r2SCAN predicts that an O atom (bonded to 1 Ga and 2 Zn; 3.41 Å from the defect) at interstitial H (charge +1; as a hydroxyl; nearest metals Zn at 2.3 Å, Ga at 2.5 Å, Zn at 2.6 Å, Ga at 2.7 Å and Zn at 3.4 Å) in amorphous InGaZnO4 (remark: such values missed their lab check; a learned potential made the glass) has a nuclear quadrupole coupling constant C_Q of ¹⁷O of 5.14 MHz and an asymmetry parameter of the nuclear quadrupole interaction of 0.47.